Simulation summary

[r2SCAN+rVV10] a-Si3N4 surface bearing 4.3 NH2 groups and 4.3 NH groups per nm², reaction N-H* + HfCp(NMe2)3 → N-Hf(C5H5)(NMe2)2* + HNMe2 (HfCp(NMe2)3 = (cyclopentadienyl)tris(dimethylamido)hafnium) at a full inhibitor layer of benzenethiol (bound by PhSH + NH2* → C6H5S* + NH3; 3.4 per nm²), surface cell area 1.16 nm² (remark: not checked against measurements; from a constrained structure, not a true saddle; its edge-sharing tetrahedra may be unusually reactive; one patch of a glass that a learned potential made; the slab has a lower form): transition-state energy (relative to the separated reactants) = 6.41 eV, activation barrier (from the adsorbed state) = 7.14 eV, shift of the transition-state energy by the inhibitor (inhibited less uninhibited surface, each at its best site) = 6.89 eV
[optB88-vdW//rev-vdW-DF2] HCOO on Ir(111) with 1.9 preadsorbed MeCp ligands per nm², supercell area of 1.61 nm² (remark: the same calculation in rev-vdW-DF2 missed its lab check on clean surfaces): formation energy (against H2O(g), CH4(g) and H2(g)) = 1.00 eV
[r2SCAN+rVV10//rev-vdW-DF2] ZrSi2(131) surface (Cmcm, no. 63), outer planes as cut: Zr/Si/Si/Zr at depths of 0.0/0.1/1.9/2.0 Å, axes: 3.7 × 14.8 × 3.7 Å (remark: not checked against measurements): work function = 3.39 eV [observed: ZrSi2 (Cmcm): work function 3.9 eV]
[r2SCAN on r2SCAN+rVV10 geometries] substrate-free HfO2 film 5 cation layers thick, cut parallel to the (111) plane of the cubic Fm-3m crystal, at +1.5% biaxial strain, bare, held to its symmetry (remark: not checked against measurements): energy of the equally strained crystal that it was cut from relative to the bulk monoclinic (P21/c) phase without strain = 244.0 meV per cation
[rev-vdW-DF2 on r2SCAN+rVV10 geometries] silicon oxycarbide (amorphous, 9 at% C, 0 at% H, model formula Si42C10O64), reaction Si-O + H2 → Si-H + H-O of one molecule with one Si-O bond, site selected as typical, Si–O distance 1.61 Å, first shell of 4 O for the attacked Si and 2 Si for the leaving O, Si–O–Si = 121° (remark: the same calculation in r2SCAN+rVV10 missed its lab check on reaction energies; the glass is a bond-switching model; the attacked bond doesn't fully break): reaction energy (from the free gas and the empty glass, negative if favourable) = 1.62 eV
[GGA-PBEsol] Au2Ga (Cmc21, no. 36), geometry optimized at the r²SCAN level, axis convention a < c < b: ballistic conductance per area (across the (001) plane) = 0.284 ×10¹⁵ S/m², ballistic conductance per area (across the (100) plane) = 0.323 ×10¹⁵ S/m², ballistic conductance per area (across the (010) plane) = 0.301 ×10¹⁵ S/m², ballistic conductance per area (across the (110) plane) = 0.321 ×10¹⁵ S/m², ballistic conductance per area (across the (101) plane) = 0.313 ×10¹⁵ S/m², ballistic conductance per area (across the (011) plane) = 0.290 ×10¹⁵ S/m²
[rev-vdW-DF2] reaction MoCp2Cl2* + O* → Mo(cyclo[CCHCHCHCH])CpCl2* + OH* on Mo(110) (remark: this method puts whole depositions too far uphill): reaction energy (each species adsorbed separately) = -2.70 eV
[HSE06 hybrid DFT] gallium zinc oxide (amorphous, 5 Ga per 1 Zn), O vacancy (charge +1; the missing O was bonded to 3 Ga; nearest metals Ga at 1.7 Å, Ga at 1.9 Å, Ga at 2.1 Å, Ga at 2.8 Å and Zn at 3.1 Å) (remark: not checked against measurements; a learned potential made the glass): energy relative to the mean of the two neighbouring charge states (positive if this form is never stable) = 0.79 eV
[one-shot HSE06 on r2SCAN+rVV10 orbitals and geometries] free-standing (110) film of 10 cation layers cut from zinc blende (F-43m) AlN, Miller indices referred to a 4.4 × 4.4 × 4.4 Å cell, 2×2 surface cell, 3 HF adsorbed per 54 Å² cell on each surface (remark: not checked against measurements; sensitive to the arrangement of H; the k-mesh can miss a band edge): electron affinity (from the bulk band edge, mean of both faces) = 4.09 eV
[CCSD(T)//ωB97X-D3(BJ)] gaseous CoF2(NH2), name: amidodifluorocobalt (remark: not checked against measurements; a ground state's spin is unsure): adiabatic ionization energy = 10.18 eV
[HISS] an As dangling bond (backed by one Al, one Ga and one In) with added OH near the interface of Al2O3 on As-terminated In0.5Ga0.5As(001), 0.8 Å into the In0.5Ga0.5As from interface 2, the lower As-terminated (001) face of In0.5Ga0.5As against Al2O3 (remark: one site in one model; a lower structure may be missing; the passivant doesn't stay bonded at the defect; the defect moves or rebonds away from this site; the same calculation in HSE06 missed its lab check): transition level above valence band of In0.5Ga0.5As (-1/-2) = 0.59 eV
[CCSD(T)//ωB97X-D3(BJ)] cleavage of the InCl–F bond in gas-phase InFCl (remark: not checked against measurements): bond dissociation energy at 0 K = 2.65 eV
[rev-vdW-DF2] the reaction Ta((CH3)3CN)(N(CH3)2)2N* → Ta((CH3)3CN)(N(CH3)2)2* + N* on N-terminated ε-TaN(10-11) (remark: this method puts whole depositions too far uphill): reaction energy (each species adsorbed separately) = -0.24 eV
[HSE06 + Boltzmann transport with a constant relaxation time] HfRuGe (P-62m, no. 189), structure optimized with r2SCAN (remark: the same calculation in r2SCAN missed its lab check on Hall coefficients for a constant mean free path; a component's sign depends on the scattering that is assumed; so anisotropic that a polycrystal's value can lie far from the mean): ordinary weak-field Hall coefficient at 295 K (negative if electron-like) (field along a) = 0.069 ×10⁻¹⁰ m³/C, ordinary weak-field Hall coefficient at 295 K (negative if electron-like) (field along c) = -12.4 ×10⁻¹⁰ m³/C, ordinary weak-field Hall coefficient at 295 K (negative if electron-like) (averaged over directions) = -4.09 ×10⁻¹⁰ m³/C
[rev-vdW-DF2//r2SCAN+rVV10] (2×1)-reconstructed Si0.5Ge0.5(100) surface with each dimer atom terminated by one hydrogen atom, etch step (*GeH)(*Si)2SiF + HF(g) → (*GeH)(*Si)SiF2 + *SiH (HF breaking the Si-Si back bond), 1.22 nm² surface cell, reaction at Si breaking its 2.36 Å bond, initial-state bond distances 1.62 Å (F), 2.35 Å (Si), 2.36 Å (Si) and 2.46 Å (Ge) (remark: not checked against measurements; one random arrangement of the alloy): adsorption energy before reaction (negative if bound) = -0.35 eV, reaction energy (from the separated reactants to the product) = -0.84 eV
[r2SCAN meta-GGA] underdense amorphous InGaZnO4 of density 5.24 g/cm³, O atom (bonded to 3 In; 3.98 Å from the defect) at an O vacancy holding two H (charge +2; as one H on metal and a hydroxyl; the missing O was bonded to 2 In and 1 Ga; nearest metals Ga at 1.8 Å, In at 2.3 Å, In at 2.4 Å, Ga at 3.2 Å and In at 3.4 Å) (remark: not checked against measurements; a learned potential made the glass; without the cell's charged background, about 0.2 eV higher per unit of positive charge; with the core hole its sign may differ): initial-state O 1s binding-energy shift (relative to its element's mean in the defect-free film) = 0.17 eV, initial-state O 1s binding-energy shift (relative to the same atom without the defect) = 0.04 eV
[r2SCAN meta-GGA] Pmmn Cu3Al(100) with a flat, clean surface, primitive surface cell, with the a axis shorter than b: relaxation of the top interlayer spacing (negative if it contracts) = 0.5 %
[r2SCAN + T-matrix] cubic BAs (F-43m, no. 216), Mo substituting for B, charge state +1, 2 unpaired electrons (remark: not checked against measurements; leaves out scattering by the defect's spin or reorientation): resonant phonon-scattering frequency = 2.6 THz
[HSE06-D3(BJ)//r2SCAN+rVV10] Si(001) 2×1 surface, H-terminated away from the reaction site, with one Sn atom in the nearest top-layer site of the same kind not bonded to the reaction site, reaction SiH2Cl2(g) → SiH2Cl* + Cl* (dissociative adsorption) at the two atoms of one dimer (bare Si and bare Si), 2.36 nm² supercell (remark: not checked against measurements): adsorption energy before reaction (negative if bound) = -0.55 eV, reaction energy (from the separated reactants to the product) = -2.60 eV
[harmonic transition-state theory on rev-vdW-DF2] AlCl2F* → AlCl2* + F* step on the Al-terminated γ-TiAl(110) slab (remark: this method missed its lab check on barriers): log10 of the forward rate constant in s⁻¹ (200 °C) = 7.1, log10 of the forward rate constant in s⁻¹ (300 °C) = 8.1, log10 of the forward rate constant in s⁻¹ (400 °C) = 8.9, log10 of the backward rate constant in s⁻¹ (300 °C, per site at unit coverages) = 10.8, log10 of the reaction probability per collision from the gas (300 °C) = 0.0
[PBE0-D3(BJ)//ωB97X-D3(BJ)] the gas-phase dissociative ionization e⁻ + Ir(NMe2)2 → Ir(NMe2) + NMe2⁺ + 2 e⁻ (remark: not checked against measurements; a ground state's spin is unsure; the ion is taken intact, though it has a lower isomer): thermochemical threshold energy at 0 K = 12.05 eV
[r2SCAN+rVV10] AlN (wurtzite), Zr content 6.25% of cation sites, compensating cation vacancies 2.08% of cation sites, film orientation (0001), -1% biaxial strain, Al44Zr3N48 simulation cell, one quasi-random structure (remark: not checked against measurements): lattice constant a = 3.117 Å, lattice constant c = 4.991 Å
[RPBE//r2SCAN+rVV10] clean AlAs(110) surface, reaction CBr4(g) → CBr3* + Br* (dissociative adsorption; CBr3 goes to the As atom and Br to the Al atom) at two bonded surface atoms (bare Al and bare As), 1.36 nm² supercell (remark: not checked against measurements): adsorption energy before reaction (negative if bound) = 0.31 eV, reaction energy (from the separated reactants to the product) = -1.31 eV
[HSE06 hybrid DFT] monoclinic ZrO2, pair made of an interstitial H atom and an interstitial F atom, charge +1, spin 1/2, about C1 symmetry, nucleus: O with 3 Zr at 2.07 to 2.18 Å and 1 O at 2.25 Å, 2.25 Å from the atom with the most spin: principal ¹⁷O hyperfine value (smallest in size) = -17.2 MHz, principal ¹⁷O hyperfine value (middle in size) = -18.1 MHz, principal ¹⁷O hyperfine value (largest in size) = -116 MHz, core-polarization part of the isotropic ¹⁷O hyperfine coupling = 28.0 MHz
[r2SCAN meta-GGA] Cu at the (11-24)[1-100] symmetric tilt grain boundary in hcp Ru, 1.55 solute atoms per nm² (remark: this method missed its lab check): segregation energy from its most stable site in bulk Ru (negative if bound) (most stable site) = -0.60 eV
[r2SCAN meta-GGA] Co at the coincidence-type interphase boundary between (111)-oriented Cu and (0001)-oriented, Ta-terminated trigonal Ta2N, area per solute 0.72 nm², supercell with 13:9 surface cells, rotation angle 13.9°, in-plane strains in Ta2N of -1.2% and -1.2% (remark: this method missed its lab check; an idealized interface, with no sites tried inside the Ta2N; the conductor would break within itself first): Rice-Wang change in the work of separation per solute atom (negative if embrittling) (solute on the Ta2N fracture surface) = 0.08 eV, change in the work of separation per area (solute on the Ta2N fracture surface) = 0.02 J/m²
[r2SCAN+rVV10] Pbcn-phase HfO2 with La and Mo substituting 6.25% and 3.12% of the cations, respectively, unstressed, disorder represented by a single Hf29La2MoO64 quasirandom cell: mean Bader charge of La = 2.17 e, mean Bader charge of Hf = 2.73 e, mean Bader charge of Mo = 2.89 e, mean Bader charge of O = -1.35 e
[HSE06 on r2SCAN geometries] amorphous multicomponent oxide with In, Ga and Zn cations in a mole ratio of 1:1:2, Zn atom (bonded to 4 O; 3.95 Å from the defect) at an O vacancy (charge +2; the missing O was bonded to 3 In and 1 Zn; nearest metals In at 2.1 Å, In at 2.2 Å, Zn at 2.4 Å, In at 2.8 Å and Zn at 3.5 Å) (remark: such values missed their lab check; a learned potential made the glass; includes a lasting rearrangement of the glass): quadrupole coupling C_Q of ⁶⁷Zn = 19.3 MHz
[r2SCAN+rVV10] Si(100)-(2×1), with one Cl on each dimer atom (remark: a thin slab's edges, which may be those of its other face): valence band maximum relative to the vacuum level = -6.15 eV, conduction band minimum relative to the vacuum level = -4.90 eV
[r2SCAN with semicore states] amorphous multicomponent oxide with In, Ga and Zn cations in a mole ratio of 1:1:4, O atom (bonded to 1 In and 3 Zn at 1.95 to 2.09 Å), melt-quench model no. 3, without defects (remark: such values missed their lab check; a learned potential made the glass): quadrupole coupling C_Q of ¹⁷O = 4.35 MHz
[ωB97M-V/SMD//B3LYP-D4] the aqueous cleavage of the Si-N bond of Si(NH2)3-NHSi(NH2)3 (a cluster model of silicon nitride) by OH⁻, 3 further explicit waters, etchant at 1 mol/L, associative path (remark: this method missed its lab check; in ωB97M-V/SMD it lies below a neighboring minimum, so is no barrier from that side): Gibbs energy of the second transition state relative to the separated reactants (H transfer, 25 °C) = 44.0 kJ/mol
[harmonic transition-state theory on RPBE//rev-vdW-DF2] reaction Al(N(CH3)2)* + H* → Al* + HN(CH3)2* on Al-terminated Al3Ta(110): log10 of the backward rate constant in s⁻¹ (300 °C, per site at unit coverages) = 1.5